PdNiO<sub>2</sub> (R-3m, no. 166) (biaxial ε<sub>∥</sub> = +1%, (0001) plane) was studied in DFT (r2SCAN), where its mean density of states in a window of roughly ±0.2 eV centred on E<sub>F</sub> equals 0.598 states/eV per atom, its Fermi-surface average of v<sub>F</sub> equals 3.047 10⁵ m/s, its energy difference ΔE with respect to the unstrained lattice equals 2.160 meV/atom and its average in-plane stress (tensile positive) equals 3.166 GPa. YCu<sub>4</sub>Zn<sub>2</sub> (I4/mmm, no. 139) was studied in DFT (r2SCAN), where its mean density of states in a window of roughly ±0.2 eV centred on E<sub>F</sub> equals 0.449 states/eV per atom. Ru<sub>2</sub>GeO (R3m, no. 160) was studied in DFT (r2SCAN), where its mean density of states in a window of roughly ±0.2 eV centred on E<sub>F</sub> equals 0.753 states/eV per atom and its Fermi-surface average of v<sub>F</sub> equals 2.758 10⁵ m/s. ordered Si<sub>0.5</sub>Sn<sub>0.5</sub> (Cm, no. 8) (at p = 1.5 GPa) was studied in DFT (r2SCAN), where its mean density of states in a window of roughly ±0.2 eV centred on E<sub>F</sub> equals 0.032 states/eV per atom. Within hybrid DFT (HSE06), TaTiW (Imma, no. 74) (at the lattice parameters of ZrTiW) is found to have a mean density of states in a window of roughly ±0.2 eV centred on E<sub>F</sub> of 0.754 states/eV per atom. WInO<sub>4</sub> (Cmmm, no. 65) (+3% (001) biaxial strain, out-of-plane dimension fixed) was studied in DFT (LDA), where its mean density of states in a window of roughly ±0.2 eV centred on E<sub>F</sub> equals 0.228 states/eV per atom, its energy difference ΔE with respect to the unstrained lattice equals 28.20 meV/atom and its average in-plane stress (tensile positive) equals 12.23 GPa. WNb (P4<sub>2</sub>/mmc, no. 131) was studied in hybrid DFT (HSE06), where its mean density of states in a window of roughly ±0.2 eV centred on E<sub>F</sub> equals 0.784 states/eV per atom. Within DFT (r2SCAN), Eu2BiSb2 (Immm) is found to have a mean density of states in a window of roughly ±0.2 eV centred on E<sub>F</sub> of 1.227 states/eV per atom, a spin polarization ratio near the Fermi energy of 74.53 %, a G<sub>H</sub> of 24.95 GPa, an isotropic Young's modulus in the Voigt–Reuss–Hill (VRH) scheme of 63.07 GPa, a maximum site-projected spin moment of 6.870 Bohr magnetons and a polycrystalline Poisson's ratio ν (Hill average) of 0.264. Within hybrid DFT (HSE06), Cr2MoVN4 (P3m1) (+1.6% biaxial strain in the (0001) plane) is found to have a mean density of states in a window of roughly ±0.2 eV centred on E<sub>F</sub> of 0.346 states/eV per atom, an energy difference ΔE with respect to the unstrained lattice of 10.62 meV/atom and an average in-plane stress (tensile positive) of 11.93 GPa. PdGeSe<sub>4</sub> (P2/m, no. 10) was studied in DFT (LDA), where its mean density of states in a window of roughly ±0.2 eV centred on E<sub>F</sub> equals 0.213 states/eV per atom. Within DFT (LDA), LaCuGe (P-6m2) is found to have a mean density of states in a window of roughly ±0.2 eV centred on E<sub>F</sub> of 0.628 states/eV per atom and a Fermi-surface average of v<sub>F</sub> of 2.792 10⁵ m/s. Mo<sub>2</sub>BP (P6<sub>3</sub>/mmc, no. 194) was studied in DFT (LDA), where its mean density of states in a window of roughly ±0.2 eV centred on E<sub>F</sub> equals 0.597 states/eV per atom. Within DFT (r2SCAN), Hf<sub>2</sub>GeN (P6<sub>3</sub>/mmc, no. 194) is found to have a mean density of states in a window of roughly ±0.2 eV centred on E<sub>F</sub> of 0.334 states/eV per atom. Within LAK, Ti<sub>3</sub>Mo<sub>5</sub> (P4mm, no. 99) (remark: doubtful) is found to have a mean density of states in a window of roughly ±0.2 eV centred on E<sub>F</sub> of 0.892 states/eV per atom. AgCu (P6<sub>3</sub>/mmc, no. 194) (at the lattice parameters of SnCu) was studied in MS2, where its mean density of states in a window of roughly ±0.2 eV centred on E<sub>F</sub> equals 0.293 states/eV per atom and its Fermi-surface average of v<sub>F</sub> equals 7.796 10⁵ m/s. Within vdW-DF-cx, AlZr<sub>2</sub>Au<sub>3</sub> (P4/mmm, no. 123) (remark: doubtful) is found to have a mean density of states in a window of roughly ±0.2 eV centred on E<sub>F</sub> of 0.736 states/eV per atom.